Computed values

At the PBE0-D3(BJ)/SMD//B3LYP-D4 level, the aqueous cleavage of the Si-N bond of Si(OH)-NH at a corner of the cage Si4(NH)6, whose other corners bear H (a cluster model of silicon nitride) by acid hydrolysis with H3O⁺ (3 further explicit waters, etchant at 1 mol/L, associative path) (remark: this method missed its lab check; in ωB97M-V/SMD it lies below a neighboring minimum, so is no barrier from that side) shows a Gibbs energy of the second transition state relative to the separated reactants (Si-N breaks and H transfer, 25 °C) of -15.7 kJ/mol. At the ωB97M-V/C-PCM//B3LYP-D4 level, F⁻-induced Ge–Si bond scission in the SiGe model cluster GeH(SiH3)F-SiH3 in water (3 additional explicit water molecules, 1 M etchant, associative mechanism) (remark: this method missed its lab check; no saddle was found, so a constrained structure stands in for it) shows a Gibbs energy of the second transition state relative to the separated reactants (Ge-O forms and Ge-Si breaks, 25 °C) of 136.2 kJ/mol. According to ωB97M-V/C-PCM//B3LYP-D4, Si–N acid hydrolysis with H3O⁺(aq) at SiF2-NH in cyclo-SiF2NH(SiH2NH)2 (Si3N4 cluster model) (3 additional explicit water molecules, 1 M etchant, associative mechanism) (remark: this method missed its lab check; in ωB97M-V/SMD it lies below a neighboring minimum, so is no barrier from that side) has a Gibbs energy of the second transition state relative to the separated reactants (H transfer, 25 °C) of 47.4 kJ/mol, a Gibbs energy of the fourth transition state relative to the separated reactants (H transfer, 25 °C) of 26.0 kJ/mol and a Gibbs energy of the sixth transition state relative to the separated reactants (2 H transfers, 25 °C) of 2.3 kJ/mol. At the PBE0-D3(BJ)/SMD//B3LYP-D4 level, the aqueous B(OH)F-OSi(OH)3 + H2O reaction with H3PO4 assistance (B-O cleavage, borosilicate glass cluster model) (3 additional explicit water molecules, 1 M etchant, associative mechanism) (remark: this method missed its lab check; in ωB97M-V/SMD it lies below a neighboring minimum, so is no barrier from that side) shows a Gibbs energy of the second transition state relative to the separated reactants (H transfer, 25 °C) of 1.4 kJ/mol. According to r2SCAN-D4/SMD//B3LYP-D4, the aqueous-phase reaction of the [B(OH)F2-F]⁻ anion with water to break the B-F bond (3 further explicit waters, in pure water, dissociative path) (remark: this method missed its lab check; no saddle was found, so a constrained structure stands in for it; in ωB97M-V/SMD it lies below a neighboring minimum, so is no barrier from that side) has a Gibbs energy of the second transition state relative to the separated reactants (B-O forms and H transfer, 25 °C) of 72.0 kJ/mol. According to DLPNO-CCSD(T)/CBS//B3LYP-D4 plus ωB97M-V/SMD solvation, the aqueous wet-etch step in which HF breaks the Si-Br bond of Si(SiH3)3-Br (a cluster model for silicon previously etched with a halogen) (1 further explicit water, etchant at 1 mol/L, associative path) (remark: this method missed its lab check; no saddle was found, so a constrained structure stands in for it) has a Gibbs energy of the second transition state relative to the separated reactants (Si-Br breaks, 25 °C) of 95.6 kJ/mol. At the PBE0-D3(BJ)/SMD//B3LYP-D4 level, the aqueous cleavage of the Si-N bond of Si(OH)3-NH2 (a cluster model of silicon nitride) by acid hydrolysis with H3O⁺ (3 further explicit waters, etchant at 1 mol/L, associative path) (remark: this method missed its lab check; in ωB97M-V/SMD it lies below a neighboring minimum, so is no barrier from that side) shows a Gibbs energy of the second transition state relative to the separated reactants (H transfer, 25 °C) of -8.0 kJ/mol. At the LC-ωPBE-D3(BJ)/SMD//B3LYP-D4 level, the reaction of HCl with GeH2(SiH3)–OH (model compound for SiGe) that cleaves the Ge–O linkage in aqueous solution (associative mechanism, 3 additional explicit waters, preformed etchant complex at 1 mol/L) (remark: this method missed its lab check; no saddle was found, so a constrained structure stands in for it; in ωB97M-V/SMD it lies below a neighboring minimum, so is no barrier from that side) shows a Gibbs energy of the second transition state relative to the separated reactants (Ge-O breaks, 25 °C) of -6.9 kJ/mol. According to r2SCAN-D4/SMD//B3LYP-D4, the aqueous cleavage of the Ge-Ge bond of GeH2(GeH3)-GeH3 (a cluster model of germanium) by NH3 (3 further explicit waters, etchant at 1 mol/L, direct path with no adduct) (remark: this method missed its lab check; no saddle was found, so a constrained structure stands in for it) has a Gibbs energy of the second transition state relative to the separated reactants (Ge-O forms, 25 °C) of 147.7 kJ/mol. According to ωB97M-V/SMD//B3LYP-D4, the aqueous cleavage of the Si-N bond of Si(CH3)2(NH2)-NHSiH3 (a cluster model of SiCN) by HF2⁻ (3 further explicit waters, etchant at 1 mol/L, associative path) (remark: this method missed its lab check; in ωB97M-V/SMD it lies below a neighboring minimum, so is no barrier from that side) has a Gibbs energy of the second transition state relative to the separated reactants (2 H transfers, 25 °C) of 61.8 kJ/mol and a Gibbs energy of the third transition state relative to the separated reactants (Si-N breaks and H transfer, 25 °C) of 58.0 kJ/mol. At the PBE0-D3(BJ)/SMD//B3LYP-D4 level, the aqueous cleavage of the Si-Ge bond of SiH2(GeH3)-GeH3 (a cluster model of SiGe) by H2F3⁻ (3 further explicit waters, etchant at 1 mol/L, associative path) (remark: this method missed its lab check; no saddle was found, so a constrained structure stands in for it) shows a Gibbs energy of the second transition state relative to the separated reactants (Si-Ge breaks, 25 °C) of 97.9 kJ/mol. According to ωB97M-V/SMD//B3LYP-D4, the oxidative reaction of H2O2 with the Si–H bond of Si(GeH3)F2–H (a molecular model of SiGe) in aqueous medium (1 M etchant, +3 explicit H2O, multi-step oxidation) (remark: this method missed its lab check; probably too high, as this functional overestimates saddles with a long O-O bond) has a Gibbs energy of the second transition state relative to the separated reactants (H-O forms, Si-H breaks, O-O breaks and H transfer, 25 °C) of 95.7 kJ/mol.